- Hf3ZrFe4 (I4/mmm), I4/mmm order with 50% unlike pairs: r2SCAN (remark: doubtful: two programs disagree under PBEsol) E_f -0.12 eV atom⁻¹
- rhombohedral SnPb4S2Se3 (R-3m): LAK (remark: doubtful: it includes the strain energy of another functional's geometry) E_f -0.64 eV atom⁻¹
- cubic Ga2Ti6C (Fm-3m): PBEsol E_f -0.49 eV atom⁻¹
- rhombohedral Pd3Ir2Fe2 (R3m): MACE-MPA-0 (machine-learned potential) E_f 0.00 eV atom⁻¹
- orthorhombic Hf5C4O (Immm): r2SCAN E_f -1.51 eV atom⁻¹
- tetragonal GaAlPd5Mg (I4mm): PBEsol E_f -0.71 eV atom⁻¹
- monoclinic Al3GaN3Sb (Cm): optB88-vdW (remark: doubtful: it includes the strain energy of another functional's geometry) E_f -0.85 eV atom⁻¹
- rhombohedral Al2MgS4 (R-3m): vdW-DF3-opt2 E_f -1.34 eV atom⁻¹
- tetragonal Bi2Sc2Rb2S (I4/mmm): r2SCAN E_f -1.15 eV atom⁻¹
- orthorhombic ordered HgSe0.125Te0.875 (Pmm2): PBEsol E_f -0.15 eV atom⁻¹
- monoclinic Bi6Sn3SbAs2 (C2/m): PET-MAD-S 1.6 (machine-learned potential) E_f 0.13 eV atom⁻¹
- tetragonal Mn2ZrP2 (I4/mmm): PBEsol E_f -0.97 eV atom⁻¹
- CsRbPdSi2 (P3m1): LDA E_f 0.04 eV atom⁻¹
- V3Pt (Pm-3m): LAK (remark: doubtful: it includes the strain energy of another functional's geometry) E_f -0.29 eV atom⁻¹
- orthorhombic ScTlO2 (Ima2): PBEsol E_f -2.37 eV atom⁻¹
- orthorhombic Ga2CaSe2Te2 (Cccm): WC E_f -0.82 eV atom⁻¹
- monoclinic NiRu4Ge5 (C2/m): PBEsol E_f -0.21 eV atom⁻¹
- rhombohedral MoV2TaO6 (R3): r2SCAN E_f -2.41 eV atom⁻¹
- rhombohedral Rh3Te2 (R32): HSE06 (remark: doubtful: it includes the strain energy of another functional's geometry) E_f -0.43 eV atom⁻¹
- tetragonal Cu2Ag2Rh3 (I4mm): TPSS (remark: doubtful: it includes the strain energy of another functional's geometry) E_f 0.13 eV atom⁻¹
- Na2AgBi3ZrS8 (C2/m): HSE06 E_f -0.83 eV atom⁻¹
- monoclinic ordered Mn8Sn0.5Ge0.5 (C2/m): PET-OMat-S (machine-learned potential) E_f 0.02 eV atom⁻¹
- trigonal ZnHgCd4Se6 (P3m1): PET-OMAD-S (machine-learned potential) E_f -0.51 eV atom⁻¹
- hexagonal Ti3LuN4 (P63/mmc): PBEsol E_f -1.86 eV atom⁻¹
- monoclinic Sn4AgAu (C2/m): LDA (remark: doubtful: it includes the strain energy of another functional's geometry) E_f -0.02 eV atom⁻¹
- trigonal GaFe2 (P-3m1): PET-OMat-S (machine-learned potential) E_f -0.11 eV atom⁻¹
- monoclinic GaAsAl4N2P4 (Cm): r2SCAN E_f -0.56 eV atom⁻¹
- trigonal Zn3Pb3Se5Te (P3m1): PBEsol E_f -0.39 eV atom⁻¹
- rhombohedral ordered Mo0.5W0.5Pt3Ge4 (R3): PBEsol E_f -0.25 eV atom⁻¹
- Sr2CaTl2As4 (C2/m): vdW-DF (remark: doubtful: it includes the strain energy of another functional's geometry) E_f -0.69 eV atom⁻¹
- monoclinic AgH4C2N3Se2 (P21/c): SevenNet-0+D3(BJ) (machine-learned potential) E_f -0.12 eV atom⁻¹
- tetragonal PtHfS4 (I41md): PBEsol E_f -0.72 eV atom⁻¹